Calculated properties

compound	method	remark	result
a-Hf0.48Sr0.22La0.2Ba0.1O1.58	r²SCAN+rVV10	a learned potential made the glass	harmonic heat capacity at 500 K 0.344 J/g·K; harmonic heat capacity at 600 K 0.353 J/g·K
a-B0.42Si0.4Al0.11Zn0.07O1.66	r²SCAN+rVV10	a learned potential made the glass	harmonic heat capacity at 100 K 0.290 J/g·K; harmonic heat capacity at 150 K 0.435 J/g·K; harmonic heat capacity at 200 K 0.561 J/g·K; harmonic heat capacity at 250 K 0.669 J/g·K; harmonic heat capacity at room temperature 0.761 J/g·K; harmonic heat capacity at 400 K 0.906 J/g·K
a-Ta0.37La0.36Hf0.27O2	r²SCAN+rVV10	a learned potential made the glass	harmonic heat capacity at 100 K 0.135 J/g·K; harmonic heat capacity at 150 K 0.194 J/g·K; harmonic heat capacity at 200 K 0.238 J/g·K; harmonic heat capacity at 250 K 0.270 J/g·K; harmonic heat capacity at room temperature 0.294 J/g·K; harmonic heat capacity at 400 K 0.325 J/g·K
a-La0.5Ta0.19Hf0.17Bi0.14O1.77	r²SCAN+rVV10	a learned potential made the glass	harmonic heat capacity at 100 K 0.144 J/g·K; harmonic heat capacity at 150 K 0.201 J/g·K; harmonic heat capacity at 200 K 0.242 J/g·K; harmonic heat capacity at 250 K 0.271 J/g·K; harmonic heat capacity at room temperature 0.292 J/g·K; harmonic heat capacity at 400 K 0.317 J/g·K